First-principles data

vdW-DF3-opt1 gives RbIn<sub>3</sub>I<sub>4</sub> (Cmmm) a volume of 42.0 Å³ per atom.
HSE06 predicts that NbTa<sub>2</sub>SiC<sub>4</sub> (P3m1) (remark: without LO-TO splitting) has a highest zone-center phonon frequency of 757 cm⁻¹.
HSE12s gives monoclinic CaC<sub>2</sub>-II a computed smallest direct gap of 4.110 eV.
BEEF-vdW predicts that Rh<sub>6</sub>FeIr (P-3m1) (remark: doubtful: it includes the strain energy of another functional's geometry) has a formation energy of -0.02 eV per atom.
r²SCAN+D4 gives C<sub>2</sub>H<sub>6</sub>Hg<sub>2</sub>O<sub>6</sub>S<sub>2</sub> (C2/c) (at 4.5 GPa) (remark: doubtful) a hole mass (harmonic mean over directions) of 2.031 m_e.
PBEsol predicts that Mn2MoN (R3m) has a volume of 10.4 Å³ per atom.
PBEsol gives CaH2 (P42/mnm) a computed smallest direct gap of 2.555 eV.
BLYP gives NbRh<sub>2</sub>Al (Fm-3m) a volume of 15.9 Å³ per atom.